rhombohedral Ga<sub>3</sub>Al<sub>2</sub>P<sub>2</sub>Sb<sub>3</sub> in R3m, No. 160 ((0001) biaxial strain, ε = +1%) was studied in HISS (remark: without LO-TO splitting), where its highest Γ-point phonon frequency equals 403 cm-1. orthorhombic Ba<sub>4</sub>SSe<sub>3</sub> in Cmmm, No. 65 ((100) biaxial strain, ε = -2.4%) was studied in r2SCAN, where its V/N equals 34.7 Å³ per atom. Within HSE06, Zn2Sn2As3Sb in C2 (-2.4% biaxial strain in the (001) plane) is found to have a calculated E<sub>g</sub> of 0.54 eV. Within r2SCAN, tetragonal W<sub>2</sub>Al in I4/mcm, No. 140 is found to have a V/N of 15.3 Å³ per atom. Within HSE06, ScZrTi2Bi2 in I4mm is found to have a density of states within about 0.2 eV of the Fermi energy of 0.549 states/eV per atom, an isotropic shear modulus μ (Hill approximation) of 53.98 GPa, a modulus of elasticity (Hill average) of 137.8 GPa, an elastic tensor component C<sub>11</sub> of 147.7 GPa, an elastic tensor component C<sub>12</sub> of 78.06 GPa and an elastic tensor component C<sub>13</sub> of 76.47 GPa. Within r²SCAN-L, orthorhombic scandium monosilicide (ScSi) in Pnma, No. 62 is found to have a density of states within about 0.2 eV of the Fermi energy of 0.480 states/eV per atom. cinnabar (mercury sulfide) in P3<sub>2</sub>21, No. 154 ((10-10) biaxial strain, ε = -1.5%) was studied in DD-r²SCANH, where its calculated E<sub>g</sub> equals 2.24 eV. Experimentally, unstrained HgS (hexagonal, P3121) has a band gap of 2.0 eV (300 K). HfZn7 in Fm-3m was studied in r2SCAN, where its calculated E<sub>g</sub> equals 0.00 eV. Within MACE-MPA-0 (machine-learned potential), cubic Ti<sub>3</sub>CrN<sub>4</sub> in Pm-3m, No. 221 (remark: doubtful: the cell and its end members may not have kept one structure) is found to have an alloy formation enthalpy from the Fm-3m parent compounds TiN and CrN of -3.784 meV per atom. LiBa2NS in P4/mmm was studied in PET-OMat-S (machine-learned potential), where its E<sub>f</sub> equals -1.00 eV atom⁻¹. Within MACE-MPA-0 (machine-learned potential), hexagonal AuCuGa<sub>2</sub>O<sub>4</sub> in P-6m2, No. 187 is found to have a lowest ω<sub>opt</sub>(Γ) (< 0 if imaginary) of 46.26 cm-1. Within SCAN, orthorhombic TaNb<sub>2</sub>Cr<sub>2</sub>Mo in Cmmm, No. 65 ((010) biaxial strain, ε = -1.2%) is found to have a density of states within about 0.2 eV of the Fermi energy of 0.738 states/eV per atom. Within r2SCAN, tetragonal LaAu<sub>4</sub> in I4/mmm, No. 139 is found to have a ρλ product along [001] of 19.89 10⁻¹⁶ Ω m². orthorhombic WPt in Pmma, No. 51 was studied in LDA, where its lowest ω<sub>opt</sub>(Γ) (< 0 if imaginary) equals 91.42 cm-1. monoclinic PbCd<sub>3</sub>S<sub>4</sub> in Cm, No. 8 ((100) biaxial strain, ε = +3%) was studied in r2SCAN, where its energy relative to the unstrained structure equals 10.09 meV per atom and its mean in-plane stress (negative in compression) equals 1.947 GPa. rhombohedral tungsten ditelluride (WTe<sub>2</sub>) in R3m, No. 160 was studied in B1WC, where its calculated E<sub>g</sub> (direct) equals 1.853 eV. Within r2SCAN, YMo2B6 in P6/mmm is found to have a D<sub>calc</sub> of 6.615 g/cc, a mean distance to the closest neighbouring atom of 1.972 Å, an a of 5.338 Å, a cell parameter along the c axis of 3.516 Å and a ⟨d<sub>NN</sub>⟩ (Mo site, 12-fold coordination) of 2.489 Å. tetragonal AuAl<sub>3</sub>As<sub>2</sub>Se<sub>2</sub> in P-4m2, No. 115 was studied in PBEsol, where its E<sub>f</sub> equals -0.42 eV atom⁻¹. monoclinic In<sub>2</sub>Ga<sub>2</sub>TeS<sub>5</sub> in Cm, No. 8 was studied in PET-OMAD-S+D3(BJ) (machine-learned potential), where its isotropic shear modulus μ (Hill approximation) equals 22.23 GPa, its modulus of elasticity (Hill average) equals 57.09 GPa, its highest Gamma-point phonon wavenumber of the calculated cell equals 386.5 cm-1, its alloy formation enthalpy from the Cmc21 parent compounds InGaTe<sub>3</sub> and InGaS<sub>3</sub> equals 14.33 meV per atom and its Voigt-Reuss-Hill Poisson ratio ν<sub>VRH</sub> equals 0.284. orthorhombic TiGaSi in Cmcm, No. 63 ((001) biaxial strain, ε = -1.2%) was studied in SevenNet-0 (machine-learned potential) (remark: without LO-TO splitting), where its highest Γ-point phonon frequency equals 311 cm-1. Within ωB97X, monoclinic Ba<sub>2</sub>Y<sub>2</sub>O<sub>5</sub> in C2/m, No. 12 (uniaxial [100] strain of -4.5%, laterally clamped) is found to have a calculated E<sub>g</sub> of 9.12 eV. Within rSCAN, tetragonal ZrNi<sub>6</sub>Al in P4/mmm, No. 123 is found to have a calculated E<sub>g</sub> of 0.00 eV. Within PBEsol, orthorhombic CaRh<sub>2</sub>C<sub>2</sub> in Fddd, No. 70 is found to have a ρ(300 K) of 92.8 uOhm cm. Within PBEsol, monoclinic Rb<sub>2</sub>NaInICl<sub>3</sub> in Pm, No. 6 is found to have a static k value of 10.5.